Computed values

Q: What does PBEsol on HSE06 geometries give for the H–Y complex (H_i–Y_Zr) in m-zirconium(IV) oxide (charge -1, spin 1/2, about C1 symmetry, nucleus: Zr with 7 O at 2.14 to 2.26 Å and 1 H at 2.35 Å, with the most spin) (remark: hardly checked against measurements for such a metal; this charge is never the stable one; much of the isotropic part may be the PAW potential's error; the isotropic part is numerically unsure by about 3 MHz; the orbital term is left out, and may be large; the isotropic part lacks core polarization)?
A: The ⁹¹Zr isotropic hyperfine coupling constant is 34.6 MHz.